When orthorhombic Ba<sub>2</sub>ZnSbSe<sub>5</sub> (Cmc2<sub>1</sub>) is calculated with r2SCAN+rVV10, the states at the Fermi level per eV per atom of its element (Ba 5d) is 0.098, the states at the Fermi level per eV per atom of its element (Zn 3d) is 0.013, the states at the Fermi level per eV per atom of its element (Sb 5s) is 0.56, the states at the Fermi level per eV per atom of its element (Sb 5p) is 0.042 and the states at the Fermi level per eV per atom of its element (Se 4p) is 0.46.
When hexagonal ordered Hf<sub>0.25</sub>Zr<sub>0.75</sub> (P6<sub>3</sub>/mmc) is calculated with r2SCAN meta-GGA, the quadrupole coupling size (Zr) is 20.0 MHz and the highest NQR line (Zr) is 5.96 MHz.
When monoclinic Ag<sub>3</sub>Te<sub>2</sub>Se<sub>4</sub> (C2/m) is calculated with r2SCAN+rVV10, the states at the Fermi level per eV per atom of its element (Ag 4d) is 0.13, the states at the Fermi level per eV per atom of its element (Te 5s) is 0.018, the states at the Fermi level per eV per atom of its element (Te 5p) is 0.36 and the states at the Fermi level per eV per atom of its element (Se 4p) is 0.40.
We ran r2SCAN meta-GGA on monoclinic RhPd<sub>2</sub>Pt<sub>2</sub> (C2/m) and found that its plasma frequency is 5.86 eV, its rms Fermi velocity is 4.03 ×10⁵ m/s, its resistivity times mean free path is 6.83 ×10⁻¹⁶ Ω m², its lowest plasma frequency is 5.30 eV, its highest plasma frequency is 6.23 eV and its resistivity times mean free path along best axis is 6.27 ×10⁻¹⁶ Ω m².